SrMgSb (I4/mmm) (at 4 GPa) was studied in PBEsol, where its lowest zone-center optical phonon frequency (negative if imaginary) equals 68.59 1/cm.

monoclinic Bi2Ge2O7 (C2/m) (pressurized to 12 GPa) was studied in PBEsol (remark: without LO-TO splitting), where its top zone-centre optical mode equals 850 1/cm.

Within PET-OMat-S (machine-learned potential), D022 tantalum trialuminide ((100)-plane biaxial strain: -1.5%) (remark: without LO-TO splitting) is found to have a top zone-centre optical mode of 357 1/cm.

hcp Fe (P63/mmc) (+1.5% shear strain between [0001] and [1-100]) was studied in MEAM (force field) (remark: without LO-TO splitting), where its top zone-centre optical mode equals 258 1/cm.

Within HISS, Cs2VI3F (Immm) is found to have a calculated electronic band gap of 4.13 eV.

WSi3C4 (Amm2) (-1.5% biaxial strain in the (001) plane) was studied in MACE-MPA-0 (machine-learned potential), where its E_strain equals 4.601 meV atom⁻¹ and its mean in-plane stress (negative in compression) equals -4.410 GPa.

Within r2SCAN, rhombohedral Cd3BeS2Se2 (R3m) is found to have an atomic volume of 24.1 Å^3/atom.

Within HSE06, cubic Ba2ZrGeO6 (Fm-3m) (in the Ba2ZrSnO6 lattice) is found to have a calculated E_g^dir of 4.557 eV.

Within PET-OMat-S (machine-learned potential), Al3Ge (Fm-3m) is found to have an atomic volume of 17.6 Å^3/atom.

orthorhombic WGe5C6 (C222) (in the WSi5C6 lattice) was studied in HSE06, where its density of states N(E) averaged over approximately E_F ± 0.4 eV equals 0.269 states/eV per atom.

Within r2SCAN, ScHfMo4 (F-43m) (remark: without LO-TO splitting) is found to have a top zone-centre optical mode of 319 1/cm.

Within r2SCAN, orthorhombic AlB2N3 (Imm2) is found to have a bulk elastic modulus of 308 GPa.